P2₁3 CoSi (100) on a P6₃mc CdS (112̄0) substrate by r²SCAN+rVV10 (remark: this method failed a lab check: work of separation) → work of separation 1.09 J/m²
P2/c YTaO₄ (001) on a P4̄3m Cu₃VSe₄ (110) substrate by r²SCAN+rVV10 → work of separation 0.853 J/m², shortest distance across 1.87 Å, interface dipole 0.201 eV